DFT results

Compound  Symmetry  Case  Method  Result
CdGeO4Zn  Pmma  -  r2SCAN  volume 11.7 Å³/atom
TaW  C2/m  -  PBEsol  density of states within about 0.2 eV of the Fermi level 0.663 states/eV per atom
SSeTi  P3m1  freestanding sheet, 4L  PBE+D3(BJ)  cleavage energy 0.56 J/m2
Al6NbTi  Cmmm  -  LDA  density of states within about 0.4 eV of the Fermi level 0.319 states/eV per atom; energy of mixing from NbAl3 and TiAl3 in the I4/mmm structure 0.659 meV/atom
MnNi3O4  P2/m  -  PBEsol  density of states within about 0.4 eV of the Fermi level 0.416 states/eV per atom; largest spin moment on one atom 3.686 μB
CoMn  Pm-3m  -  MEAM (force field)  volume 11.4 Å³/atom
MgMn4O6  P-1  chromium-on-manganese substitution (Cr_Mn) (site 1 of 2), 1 of 12 replaced  PBEsol  calculated widest gap near the Fermi level 0.389 eV; calculated gap between filled and empty levels 0.389 eV
STi  -  (10-10)-oriented slab, t ≈ 8 Å, outermost S atoms replaced with O  PBE  density of states within about 0.2 eV of the Fermi level 1.052 states/eV per atom